First-principles data

orthorhombic Sr2Cs4Cl4IBr3 [Amm2] / MGGAC / median energy of the optical transitions 10.88 eV
monoclinic GaScY6N8 [P2/m], +3% biaxial strain in the (001) plane / DFT (PBEsol) (remark: doubtful: the gap is so narrow that the bands may be inverted) / mean electron effective mass 0.20 electron masses